DFT results

Crystal, Case, Method, Remark, Mean tilt of the tails from the surface normal [degrees]
bare RuAl(110), "ordered monolayer of the carboxylic acid C12H22O2 (R-COOH → RCOO* + ½ H2, R = undec-10-enyl), 5.32 molecules per nm², 2 per cell", rev-vdW-DF2, this kind of calculation missed its lab check; r2SCAN+rVV10's magnetism here may be an artefact; such tilts were far too large, 28
bare wurtzite ZnO(10-10), "ordered monolayer of the sulfonic acid C8H18O3S (R-SO3H → RSO3* + H*, R = octyl, H* on a surface anion), 3.98 molecules per nm², 2 per cell", rev-vdW-DF2, this kind of calculation missed its lab check; such tilts were far too large, 43
adsorbate-free Ta(110) surface, "ordered monolayer of the phosphonic acid C11H25O3P (R-PO(OH)2 → RPO3H* + ½ H2, R = undecyl), coverage 3.72 molecules nm⁻², 2 per surface cell", rev-vdW-DF2, this kind of calculation missed its lab check; such tilts were far too large, 49
adsorbate-free Ag(111) surface, "ordered monolayer of the carboxylic acid C13H23F3O2 (R-COOH → RCOO* + ½ H2, R = 12,12,12-trifluorododecyl), coverage 3.97 molecules nm⁻², 2 per surface cell", rev-vdW-DF2, this kind of calculation missed its lab check; such tilts were far too large, 44
uncovered (110) surface of SnO2 with the rutile structure, "ordered monolayer of the sulfonic acid C18H38O3S (R-SO3H → RSO3* + H*, R = octadecyl, H* on a surface anion), coverage 3.11 molecules nm⁻², 2 per surface cell", rev-vdW-DF2, this kind of calculation missed its lab check; sensitive to the slab's thickness; such tilts were far too large, 58.5
adsorbate-free Al(111) surface, "ordered monolayer of the carboxylic acid C12H24O2 (R-COOH → RCOO* + ½ H2, R = undecyl), coverage 4.15 molecules nm⁻², 2 per surface cell", rev-vdW-DF2, this kind of calculation missed its lab check; such tilts were far too large, 42.5
adsorbate-free Au(111) surface, "ordered monolayer of the amine C8H19N (R-NH2 → RNH2*, R = octyl), coverage 3.92 molecules nm⁻², 2 per surface cell", rev-vdW-DF2, this kind of calculation missed its lab check; such tilts were far too large; without the herringbone reconstruction; not every molecule is bonded to the surface, 50
adsorbate-free Cu(100) surface, "ordered monolayer of the carboxylic acid C13H10O2 (R-COOH → RCOO* + ½ H2, R = biphenyl-4-yl), coverage 3.94 molecules nm⁻², 2 per surface cell", rev-vdW-DF2, this kind of calculation missed its lab check; such tilts were far too large, 17